DFT results

Calculations on Sc4Zr5S9 [P-6m2] with r2SCAN+rVV10 yield a volume per atom of 17.6 Å³/atom.

With DFT (r2SCAN), we obtain for Ca₄Ni₁₀H₁₃ [#129] a volume per atom of 9.2 Å³/atom.

With DFT (r2SCAN), we obtain for BaGa₃SbO₅ [#76] a volume per atom of 23.4 Å³/atom.

With DFT (r2SCAN), we obtain for ZnWSiN₄ [#24] a volume per atom of 11.8 Å³/atom.

Calculations on NbMoO₂ [#166] with DFT (r2SCAN) yield a volume per atom of 12.1 Å³/atom.

With DFT (r2SCAN), we obtain for Ga3AlO3 [C2/m] a volume per atom of 12.6 Å³/atom.

Calculations on MgHgSe2 [I-42d] with r2SCAN+rVV10 yield a volume per atom of 27.4 Å³/atom.

With r2SCAN+rVV10, we obtain for YAl₄N₅ [#29] a volume per atom of 11.4 Å³/atom.

With DFT (r2SCAN), we obtain for Be₅SiB₂C [#119] a volume per atom of 8.0 Å³/atom.

Calculations on CuSiO [#5] with DFT (r2SCAN) yield a volume per atom of 12.8 Å³/atom.

With DFT (r2SCAN), we obtain for Ga₂IrO₆ [#136] a volume per atom of 10.2 Å³/atom.

Calculations on Mn₃Ga₂Si₄ [#63] with DFT-PBEsol yield a volume per atom of 12.5 Å³/atom.